Br6CsLi2Sb (space group R-3, no. 148)
functional: PET-MAD-S 1.6 (machine-learned potential)
elastic constant C44: 4.38 GPa
Poisson's ratio (Hill average): 0.294
longitudinal speed of sound in a polycrystal: 2.532 km/s
transverse speed of sound in a polycrystal: 1.368 km/s
elastic Debye temperature: 137.3 K

Mo5Ti3 (space group P4mm, no. 99)
functional: PET-MAD-S 1.6 (machine-learned potential)
elastic constant C44: 29.82 GPa
Poisson's ratio (Hill average): 0.364
longitudinal speed of sound in a polycrystal: 5.145 km/s
transverse speed of sound in a polycrystal: 2.376 km/s
elastic Debye temperature: 315.4 K

ordered Ba0.5Sr0.5CuSi (space group P-3m1, no. 164)
functional: MACE-MPA-0 (machine-learned potential)
elastic constant C44: 26.20 GPa
Poisson's ratio (Hill average): 0.261
longitudinal speed of sound in a polycrystal: 4.143 km/s
transverse speed of sound in a polycrystal: 2.357 km/s
elastic Debye temperature: 270.2 K

SbTa2Ti (space group P4_2/mmc, no. 131)
functional: SevenNet-0 (machine-learned potential)
elastic constant C44: 67.89 GPa
Poisson's ratio (Hill average): 0.344
longitudinal speed of sound in a polycrystal: 4.801 km/s
transverse speed of sound in a polycrystal: 2.344 km/s
elastic Debye temperature: 296.7 K

Ba3Hf2O9Ti (space group P-3m1, no. 164)
functional: SevenNet-0 (machine-learned potential)
elastic constant C44: 95.65 GPa
Poisson's ratio (Hill average): 0.250
longitudinal speed of sound in a polycrystal: 6.205 km/s
transverse speed of sound in a polycrystal: 3.581 km/s
elastic Debye temperature: 488.3 K

Cd4HgSTe4 (space group R3m)
functional: Stillinger-Weber (force field)
elastic constant C44: 18.99 GPa
Poisson's ratio (Hill average): 0.301
longitudinal speed of sound in a polycrystal: 3.451 km/s
transverse speed of sound in a polycrystal: 1.841 km/s
elastic Debye temperature: 193.0 K

BBrGe2O3 (space group P321, no. 150)
functional: PET-OMAD-S (machine-learned potential)
elastic constant C44: 15.61 GPa
Poisson's ratio (Hill average): 0.306
longitudinal speed of sound in a polycrystal: 4.114 km/s
transverse speed of sound in a polycrystal: 2.176 km/s
elastic Debye temperature: 284.8 K

Co5Ni (space group P4/mmm)
functional: PET-OMat-S (machine-learned potential)
elastic constant C44: 141.0 GPa
Poisson's ratio (Hill average): 0.260
longitudinal speed of sound in a polycrystal: 5.747 km/s
transverse speed of sound in a polycrystal: 3.271 km/s
elastic Debye temperature: 489.1 K

Br2Cl4Cs2Mo (space group I4/mmm, no. 139)
functional: PET-OMat-S (machine-learned potential)
elastic constant C44: 4.88 GPa
Poisson's ratio (Hill average): 0.284
longitudinal speed of sound in a polycrystal: 1.988 km/s
transverse speed of sound in a polycrystal: 1.092 km/s
elastic Debye temperature: 111.0 K

CoNbSi2 (space group P4/nmm, no. 129)
functional: PET-OMat-S (machine-learned potential)
elastic constant C44: 131.2 GPa
Poisson's ratio (Hill average): 0.236
longitudinal speed of sound in a polycrystal: 7.093 km/s
transverse speed of sound in a polycrystal: 4.171 km/s
elastic Debye temperature: 572.8 K

ordered MgS0.4Se0.2Te0.4 (space group R3m, no. 160)
functional: PET-OMat-S (machine-learned potential)
elastic constant C44: 11.80 GPa
Poisson's ratio (Hill average): 0.345
longitudinal speed of sound in a polycrystal: 4.457 km/s
transverse speed of sound in a polycrystal: 2.167 km/s
elastic Debye temperature: 238.4 K

GeVW (space group I4mm, no. 107)
functional: SevenNet-l3i5 (machine-learned potential)
elastic constant C44: 59.38 GPa
Poisson's ratio (Hill average): 0.384
longitudinal speed of sound in a polycrystal: 4.447 km/s
transverse speed of sound in a polycrystal: 1.928 km/s
elastic Debye temperature: 265.0 K

Al2As4Ga5Sb3 (space group R3m, no. 160)
functional: SevenNet-0 (machine-learned potential)
elastic constant C44: 16.92 GPa
Poisson's ratio (Hill average): 0.322
Vickers hardness (empirical estimate): 2.956 GPa
longitudinal speed of sound in a polycrystal: 3.936 km/s
transverse speed of sound in a polycrystal: 2.016 km/s
elastic Debye temperature: 226.1 K

AuPSr2 (space group R-3m, no. 166)
functional: PET-OMat-S (machine-learned potential)
elastic constant C44: 24.02 GPa
Poisson's ratio (Hill average): 0.232
longitudinal speed of sound in a polycrystal: 3.265 km/s
transverse speed of sound in a polycrystal: 1.928 km/s
elastic Debye temperature: 200.3 K

AgY4Zn (space group P4/mmm, no. 123)
functional: MACE-MPA-0 (machine-learned potential)
elastic constant C44: 31.51 GPa
Poisson's ratio (Hill average): 0.284
longitudinal speed of sound in a polycrystal: 3.906 km/s
transverse speed of sound in a polycrystal: 2.145 km/s
elastic Debye temperature: 236.9 K

Ge3C (space group P-4m2)
functional: PET-OMAD-S (machine-learned potential)
elastic constant C44: 78.39 GPa
Poisson's ratio (Hill average): 0.265
Vickers hardness (empirical estimate): 8.674 GPa
longitudinal speed of sound in a polycrystal: 5.626 km/s
transverse speed of sound in a polycrystal: 3.179 km/s
elastic Debye temperature: 411.1 K

AgN2Pd (space group R-3m, no. 166)
functional: MACE-MPA-0 (machine-learned potential)
elastic constant C44: 35.14 GPa
Poisson's ratio (Hill average): 0.357
longitudinal speed of sound in a polycrystal: 5.008 km/s
transverse speed of sound in a polycrystal: 2.363 km/s
elastic Debye temperature: 335.2 K

Al2MgTe4 (space group R-3m, no. 166)
functional: PET-OMat-S+D3(BJ) (machine-learned potential)
elastic constant C44: 6.56 GPa
Poisson's ratio (Hill average): 0.304

Cu2GeMgSe4 (space group I-42m, no. 121)
functional: DFT (PBEsol)
elastic constant C44: 31.61 GPa
Poisson's ratio (Hill average): 0.341
longitudinal speed of sound in a polycrystal: 4.342 km/s
transverse speed of sound in a polycrystal: 2.132 km/s
elastic Debye temperature: 253.3 K

ordered Ga0.75Al0.25P0.25Sb0.75 (space group R3m, no. 160)
functional: MACE-MPA-0 (machine-learned potential)
elastic constant C44: 24.19 GPa
Poisson's ratio (Hill average): 0.284
Vickers hardness (empirical estimate): 4.008 GPa
longitudinal speed of sound in a polycrystal: 4.295 km/s
transverse speed of sound in a polycrystal: 2.357 km/s
elastic Debye temperature: 259.3 K

ordered Rb1.5K0.5O (space group P-4m2, no. 115)
functional: PET-OMat-S (machine-learned potential)
elastic constant C44: 5.55 GPa
Poisson's ratio (Hill average): 0.305
longitudinal speed of sound in a polycrystal: 3.475 km/s
transverse speed of sound in a polycrystal: 1.839 km/s
elastic Debye temperature: 206.4 K

Ti4AuAg (space group P4/mmm)
functional: MACE-MPA-0 (machine-learned potential)
elastic constant C44: 76.77 GPa
Poisson's ratio (Hill average): 0.339
longitudinal speed of sound in a polycrystal: 4.861 km/s
transverse speed of sound in a polycrystal: 2.398 km/s
elastic Debye temperature: 310.6 K

Fr2TlScCl6 (space group Fm-3m)
functional: DFT (PBEsol)
elastic constant C44: 3.46 GPa
Poisson's ratio (Hill average): 0.342

PbSi6Sn (space group P-42m, no. 111)
functional: PET-OMAD-S (machine-learned potential)
elastic constant C44: 39.78 GPa
Poisson's ratio (Hill average): 0.301
longitudinal speed of sound in a polycrystal: 5.061 km/s
transverse speed of sound in a polycrystal: 2.701 km/s
elastic Debye temperature: 312.9 K

Cu2MgSr (space group R-3m, no. 166)
functional: MACE-MPA-0 (machine-learned potential)
elastic constant C44: 14.63 GPa
Poisson's ratio (Hill average): 0.284
longitudinal speed of sound in a polycrystal: 3.715 km/s
transverse speed of sound in a polycrystal: 2.041 km/s
elastic Debye temperature: 235.8 K

O6Pb3Sn (space group R-3, no. 148)
functional: MACE-MPA-0+D3(BJ) (machine-learned potential)
elastic constant C44: 40.68 GPa
Poisson's ratio (Hill average): 0.314
longitudinal speed of sound in a polycrystal: 4.255 km/s
transverse speed of sound in a polycrystal: 2.216 km/s
elastic Debye temperature: 301.4 K

SiSn2Ti3Zr3 (space group P-62m, no. 189)
functional: PET-OMAD-S (machine-learned potential)
elastic constant C44: 81.47 GPa
Poisson's ratio (Hill average): 0.278
longitudinal speed of sound in a polycrystal: 5.296 km/s
transverse speed of sound in a polycrystal: 2.936 km/s
elastic Debye temperature: 362.8 K

Ge2IrMg4Pd (space group P-6m2, no. 187)
functional: MACE-MPA-0 (machine-learned potential)
elastic constant C44: 44.48 GPa
Poisson's ratio (Hill average): 0.282
longitudinal speed of sound in a polycrystal: 4.792 km/s
transverse speed of sound in a polycrystal: 2.639 km/s
elastic Debye temperature: 335.2 K

Heusler HfPd2Sn
functional: hybrid DFT (HSE06)
elastic constant C44: 76.32 GPa
Poisson's ratio (Hill average): 0.429

Co4MoTi5 (space group P4/mmm, no. 123)
functional: MACE-MPA-0 (machine-learned potential)
elastic constant C44: 47.80 GPa
Poisson's ratio (Hill average): 0.367
longitudinal speed of sound in a polycrystal: 5.730 km/s
transverse speed of sound in a polycrystal: 2.626 km/s
elastic Debye temperature: 367.9 K

As2In4NP (space group R3m, no. 160)
functional: PET-OMAD-S (machine-learned potential)
elastic constant C44: 22.65 GPa
Poisson's ratio (Hill average): 0.323
Vickers hardness (empirical estimate): 3.990 GPa
longitudinal speed of sound in a polycrystal: 4.234 km/s
transverse speed of sound in a polycrystal: 2.167 km/s
elastic Debye temperature: 250.1 K

Zn2BiSbO6 (space group R-3)
functional: SevenNet-0 (machine-learned potential)
elastic constant C44: 44.60 GPa
Poisson's ratio (Hill average): 0.351
longitudinal speed of sound in a polycrystal: 5.206 km/s
transverse speed of sound in a polycrystal: 2.497 km/s
elastic Debye temperature: 351.0 K